Simulation summary

Calculations on Ga2Pt2Sr [P4/nmm] with r2SCAN yield an electrons per atom (filled shells, Pt 5d) of 9.1, a band centre from the Fermi level (filled shells, Pt 5d) of -3.53 eV, an electrons per atom (filled shells, Ga 4s) of 1.3, a band centre from the Fermi level (filled shells, Ga 4s) of -6.74 eV, an electrons per atom (filled shells, Ga 4p) of 2.2 and a band centre from the Fermi level (filled shells, Ga 4p) of -3.39 eV.